Computed values

When the (210) surface of LaNiZn (Pnma) (no spin) is calculated with DFT-r2SCAN, the work function is 3.07 eV.